Computed values

Q: What does DFT-LDA give for Al3AsP2 (P3m1, trigonal) (remark: without LO-TO splitting)?
A: The maximum zone-center phonon frequency (no LO-TO splitting) is 442 1/cm.

Task: estimate the PET-OMat-S (machine-learned potential) result for tetragonal perovskite strontium tin oxide (uniaxially strained by +2.25% along [001]).
Answer: energy difference ΔE with respect to the unstrained lattice 4.375 meV per atom and applied uniaxial stress (σ > 0 for tension) 4.432 GPa

Q: What does GGA-PBE give for InGaAl2Sb4 (Pm, monoclinic)?
A: The formation energy is -0.13 eV atom⁻¹.

Q: What does r²SCAN give for MnV2RuO6 (R3, rhombohedral)?
A: The average DOS within approximately ±0.2 eV of the Fermi level is 0.466 states/eV per atom, the degree of spin polarisation around EF is 100 % and the maximum site-projected spin moment is 4.002 μ_B.

Q: What does GFN1-xTB (tight binding) give for Co4GeSi3 (P21) (at 10 GPa)?
A: The cell volume per atom is 11.1 Å³/atom.

Task: estimate the revTPSS result for Li2MnV3O8 (R3m) (-1% uniaxial strain along [0001]).
Answer: electron effective mass m* 1.82 m₀

Task: estimate the MACE-MPA-0 (machine-learned potential) result for Ca6SiGeN2 (Fm-3m).
Answer: formation energy -0.68 eV atom⁻¹

Task: estimate the r²SCAN result for SnGe (R3m, rhombohedral).
Answer: average DOS within approximately ±0.2 eV of the Fermi level 0.131 states/eV per atom